Crystal  Space group  Case  Method  ¹⁴N A-tensor eigenvalue of smallest magnitude [MHz]  Intermediate-magnitude principal value of the ¹⁴N hyperfine tensor [MHz]  A(¹⁴N) principal value (largest in magnitude) [MHz]  Core contribution to A_iso(¹⁴N) [MHz]
wurtzite aluminum nitride  P63mc, no. 186  aluminum-site manganese (Mn_{Al}), charge 0, spin 2, about C3v symmetry, nucleus: N with 1 Mn at 1.91 Å and 3 Al at 1.91 Å, 1.91 Å from the atom with the most spin  HSE  -1.49  -1.49  -7.12  1.24
hexagonal boron nitride  -  defect pair of boron-site aluminum and boron-site beryllium (Al_{B}–Be_{B}), at the measured lattice, charge 0, spin 1/2, about C1 symmetry, nucleus: N with 1 B at 1.41 Å, 1 Be at 1.59 Å and 1 Al at 1.79 Å, with the most spin  HSE  -14.3  -15.3  90.5  -34.7
wurtzite GaN  P63mc  Li on Ga's site next to Zn on Ga's site, charge -1, spin 1, about Cs symmetry, nucleus: N with 3 Ga at 1.95 Å and 1 Li at 2.28 Å, with the most spin  HSE  -4.71  -4.85  49.1  -18.2